Computed values

1. uncovered (110) face of molybdenum, surface Mo atom (bonded to 10 Mo, and to 2 C of the adsorbate; level with the adsorbate-free surface's top heavy atom; one of 3 alike) beside intact adsorbed benzaldehyde, surface concentration Γ = 0.89 nm⁻²: r2SCAN on r2SCAN+rVV10 geometries atoms-in-molecules (AIM) charge on Mo in the ground state 0.33 e, Bader charge on Mo in the core-hole state, including the charge of the hole -0.13 e